At the DD-PBE0 on HSE06 geometries level, a magnesium–silicon defect pair (Mg_Si–Si_C) in 4H-CSi (space group P6_3mc) (4H polytype, charge -1, spin 1/2, on the quasi-cubic site of C and the quasi-cubic site of Si, about C3v symmetry, nucleus: Si with 4 C at 1.90 to 1.91 Å, 3.26 Å from the atom with the most spin) (remark: the isotropic part lacks core polarization) shows an isotropic ²⁹Si hyperfine coupling a of -24.6 MHz and an axial ²⁹Si hyperfine coupling b (A∥ = a + 2b) of -0.25 MHz.